DFT results

Within PBEsol (partly with r2SCAN force constants) + T-matrix and Boltzmann transport, Be on Ga's site in zinc-blende GaAs (F-43m) (charge -1, no free-carrier scattering) (remark: the same calculation in r2SCAN missed its lab check on dopants that give free carriers; the defect's scattering is probably a little low) is found to have a κ_lat(300 K) at a defect concentration of 1×10¹⁷ cm⁻³ of 35.9 W m-1 K-1, a lattice thermal conductivity at 300 K for a defect concentration of 1 × 10¹⁸ cm⁻³ of 35.8 W m-1 K-1, a κL at 300 K with 1 × 10¹⁹ defects/cm³ of 34.8 W m-1 K-1, a kph (300 K, defect conc. 1e20 cm⁻³) of 29.0 W m-1 K-1 and a lattice thermal conductivity at 300 K for a defect concentration of 1 × 10²¹ cm⁻³ of 15.6 W m-1 K-1.
A titanium-for-tin substitution (Ti_Sn) in rutile SnO₂ (P4₂/mnm, No. 136) (isotropic average, with 1e20 neutral defects per cm³) was studied in PBEsol (partly with r2SCAN force constants) + T-matrix and Boltzmann transport (remark: the same calculation in r2SCAN missed its lab check), where its phonon thermal conductivity kph at 300 K for a Casimir length of 20 nm equals 10.1 W m-1 K-1, its phonon thermal conductivity kph at 300 K for a Casimir length of 100 nm equals 18.5 W m-1 K-1 and its phonon thermal conductivity kph at 300 K for a Casimir length of 1000 nm equals 28.1 W m-1 K-1.